DFT results

Q: What does r2SCAN+rVV10 give for a loss peak (mostly the O-H stretch of OH bonded to Si) in the infrared difference spectrum (after less before, reacting groups only, field normal to the surface, 20 cm-1 line width) of the step O-H* + HfCl4 → O-HfCl3* + HCl on Si(100)-(2×1) with 0.5 ML OH and 0.5 ML H (one of each on every dimer, OH all on one side of the row) (1.2 nm² cell) (remark: not checked against measurements; this method's intensities are noisy on Si and Ge, and weak ones by twofold or more; the product may have lower forms)?
A: The infrared intensity lost (per cell, as that of one line of the same height) is 40 km/mol.